First-principles data

## AuYSrS3 (Cmcm)
DFT-PBEsol results
hole mass (harmonic mean over directions): 0.501 m_e
shear modulus (Hill average): 17.82 GPa
Young's modulus (Hill average): 48.70 GPa
Poisson's ratio (Hill average): 0.366
longitudinal speed of sound in a polycrystal: 3.775 km/s

## B2NP (I-42d)
EV93 results
hole mass (harmonic mean over directions): 0.843 m_e